Calculated properties

- InGaZnO4 in the amorphous state, In atom (bonded to 5 O at 2.05 to 2.24 Å), defect-free quenched configuration #1: r2SCAN with semicore states (remark: such values missed their lab check, which had only other elements; a learned potential made the glass) ¹¹⁵In quadrupole coupling C_Q (eQV_zz/h) 287 MHz
- amorphous In-Ga-Zn-O (In:Ga:Zn = 4:1:1), In atom (bonded to 6 O; 2.60 Å from the defect) at interstitial H (charge +1; as a hydroxyl; nearest metals In at 2.6 Å, Zn at 2.6 Å, In at 2.7 Å, In at 2.8 Å and Ga at 3.2 Å): LAK on r2SCAN geometries (remark: such values missed their lab check, which had only other elements; a learned potential made the glass) ¹¹⁵In quadrupole coupling C_Q (eQV_zz/h) -134 MHz